- alpha-Al₂O₃, Cu at an interstitial site complexed with N incorporated on the O sublattice, C1 geometry, q = +1: DFT (r2SCAN) mean bond length d_N–Al from the defect N to its 2 nearest Al atoms (80-atom host supercell, 1×1×1 k-mesh) 1.903 Å, total spin moment m_spin 1 μ_B